Calculated properties

We ran PBEsol on InGa2AsBi2 in Cm, no. 8 and found that its DOS within ~0.2 eV of E_F is 0.098 states/eV per atom.
We ran LDA on LiInO in P4/mmm, no. 123 (+1.6% biaxial strain in the (110) plane) and found that its DOS within ~0.2 eV of E_F is 0.153 states/eV per atom, its total energy per atom referenced to zero strain is 3.424 meV/atom and its ⟨σ_∥⟩ (tension positive) is 2.717 GPa.
When RhCo3Pt in R3m (+1.6% biaxial strain in the (0001) plane) is calculated with LDA (VWN), the DOS within ~0.2 eV of E_F is 1.363 states/eV per atom, the spin polarization near the Fermi level is -28.49 % and the largest atomic spin magnetic moment is 1.768 μ_B.
We ran PBEsol on a sheet of FeZrPTe2 (remark: doubtful) and found that its DOS within ~0.2 eV of E_F is 0.518 states/eV per atom.
When Ag3Pd in I4/mmm, no. 139 (+3% uniaxial strain along [001], other dimensions held) is calculated with PBE, the DOS within ~0.2 eV of E_F is 0.303 states/eV per atom, the Fermi velocity averaged over the Fermi surface is 9.820 10⁵ m/s, the total energy per atom referenced to zero strain is 6.024 meV/atom and the tension-positive uniaxial stress is 3.626 GPa.
We ran r2SCAN on Mo2W in P-3m1, no. 164 (+1% biaxial strain in the (0001) plane) and found that its DOS within ~0.2 eV of E_F is 0.509 states/eV per atom, its Fermi velocity averaged over the Fermi surface is 7.822 10⁵ m/s, its total energy per atom referenced to zero strain is 4.497 meV/atom and its ⟨σ_∥⟩ (tension positive) is 4.793 GPa.
We ran PBE on Pb5C3Ge2 in R3m, no. 160 and found that its DOS within ~0.2 eV of E_F is 0.258 states/eV per atom.
When TaReS2Te2 in P3m1 is calculated with r²SCAN+rVV10, the DOS within ~0.2 eV of E_F is 0.815 states/eV per atom.
We ran LDA on AlAuLu2Se5 in P3m1, no. 156 and found that its DOS within ~0.2 eV of E_F is 0.165 states/eV per atom.
When IrWO6 in P4/mmm, no. 123 (-1.2% uniaxial strain along [001]) is calculated with r2SCAN, the DOS within ~0.2 eV of E_F is 0.378 states/eV per atom, the total energy per atom referenced to zero strain is 3.837 meV/atom and the tension-positive uniaxial stress is -7.508 GPa.
When RuCo in R-3m, no. 166 (on the lattice of CoFe) is calculated with PBEsol (remark: doubtful), the DOS within ~0.2 eV of E_F is 1.175 states/eV per atom.
We ran r2SCAN on SnPdCu2 in P21/m, no. 11 (-1% biaxial strain in the (001) plane) and found that its DOS within ~0.2 eV of E_F is 0.344 states/eV per atom, its total energy per atom referenced to zero strain is 1.550 meV/atom and its ⟨σ_∥⟩ (tension positive) is -1.663 GPa.
When Nb2S5 in P2/m is calculated with LDA, the DOS within ~0.2 eV of E_F is 0.588 states/eV per atom.
When AgRu in Cmmm, no. 65 is calculated with PBE, the DOS within ~0.2 eV of E_F is 1.072 states/eV per atom, the Fermi velocity averaged over the Fermi surface is 4.371 10⁵ m/s, the spin polarization near the Fermi level is 9.62 % and the largest atomic spin magnetic moment is 0.841 μ_B.
When Ti2NbN3 in I4/mmm is calculated with LAK, the DOS within ~0.2 eV of E_F is 0.424 states/eV per atom.
When hexagonal vanadium disilicide (-2.4% uniaxial strain along [11-20]) is calculated with PW91, the DOS within ~0.2 eV of E_F is 0.579 states/eV per atom.